Simulation summary

Task: estimate the r2SCAN+rVV10 result for BiF4 [No. 139].
Answer: electron effective mass 2.40 m_e

Q: What does r2SCAN+rVV10 give for Y2SiAt2 [No. 166]?
A: The electron effective mass is 0.36 m_e.

Q: What does r2SCAN+U give for Li3Mg2WO6 [No. 12]?
A: The electron effective mass is 4.00 m_e.

Q: What does r2SCAN+rVV10 give for Rb3PmSm2S6 [No. 12]?
A: The electron effective mass is 0.55 m_e.

Q: What does r2SCAN+rVV10 give for BaCu2P2Se6 [No. 2]?
A: The electron effective mass is 0.56 m_e.

Q: What does r2SCAN+rVV10 give for Cs4CmO4 [No. 12]?
A: The electron effective mass is 11.00 m_e.

Q: What does DFT (r2SCAN) give for GdBi2O4Br [No. 123]?
A: The electron effective mass is 0.28 m_e.

Q: What does DFT (r2SCAN) give for CaF2-type UN2?
A: The electron effective mass is 0.91 m_e.